{"formula": "intermetallic MgLaPt4Al2", "sg": "R-3m", "xc": "PBEsol", "elastic constant C33 [GPa]": 177.1, "elastic constant C44 [GPa]": 44.58, "Poisson's ratio (Voigt–Reuss–Hill average)": 0.346, "longitudinal wave speed cL in a polycrystal [km s⁻¹]": 4.056, "polycrystalline shear wave velocity [km s⁻¹]": 1.968, "Debye temperature from elastic constants [K]": 253.4}
{"formula": "magnesium hafnium nitride (MgHf4N5)", "sg": "I4/m", "case": "neutral interstitial H, 30-atom cell", "xc": "vdW-DF", "density of states within about 0.4 eV of the Fermi energy [states/eV per atom]": 0.197}
{"formula": "lithium barium tantalum nitride (Li3Ba2TaN4)", "sg": "C2/c", "case": "(001) slab, 9.6 Å film", "xc": "HSE06", "average distance from each atom to its closest neighbor [Å]": 2.088, "slab thickness d between the centres of the outermost atoms [Å]": 8.664, "minimum distance between any two atoms [Å]": 1.937}
{"formula": "intermetallic Y2RhPt5", "sg": "Pbam", "case": "neutral interstitial H, 32-atom cell", "xc": "N12", "density of states within about 0.4 eV of the Fermi energy [states/eV per atom]": 0.758}
{"formula": "intermetallic LaYZnAl", "sg": "F-43m", "case": "neutral La vacancy, 32-atom cell, from the pure elements", "xc": "PBEsol", "formation enthalpy [eV]": 2.13}
{"formula": "titanium tin tantalum selenide (TiSnTaSe6)", "sg": "P3m1", "case": "substitutional As on the Se site (site 6 of 6), 1 in 24", "xc": "HSE06+D3(BJ)", "density of states within about 0.4 eV of the Fermi energy [states/eV per atom]": 0.211}
{"formula": "tantalum silicide (Ta2Si)", "sg": "I4/mcm", "case": "substitutional Mo on the Ta site, 1 in 16", "xc": "MS-PBEl", "density of states within about 0.4 eV of the Fermi energy [states/eV per atom]": 0.599}
{"formula": "silver scandium aluminum oxide (Ag3ScAl2O6)", "sg": "C2/m", "xc": "HSE06+BSE", "optical transition energy (median) [eV]": 5.279}